Crystal & Method & Remark & Result \\
\hline
H interstitial in an amorphous In-Zn mixed oxide (In:Zn = 5:1 by moles of metal) & DD-PBE0 & a learned potential made the glass; the activation energy is too high, to judge by measurements; some of HISS's saddles weren't converged & standard deviation over samples of the long-range migration barrier from the deepest site, charge +1 0.10 eV \\
H interstitial in an amorphous In-Si mixed oxide (In:Si = 14:1 by moles of metal) & r2SCAN & a learned potential made the glass; the activation energy is too high, to judge by measurements on In-Ga-Zn oxides & standard deviation over samples of the long-range migration barrier from the deepest site, charge +1 0.07 eV \\
interstitial H in amorphous In-W-Zn-O with an In:W:Zn atomic ratio of 3:1:2 & HSE06 & a learned potential made the glass; the activation energy is too high, to judge by measurements on In-Ga-Zn oxides & standard deviation over samples of the long-range migration barrier from the deepest site, charge +1 0.17 eV \\
V_O defect in amorphous In-Ga oxide, In/Ga = 1/2 & HISS & a learned potential made the glass; not checked against measurements & standard deviation over samples of the long-range migration barrier from the deepest site, charge +2 0.34 eV \\